1. ZnSnBr₆, freestanding sheet: DFT-r2SCAN computed direct band gap 2.398 eV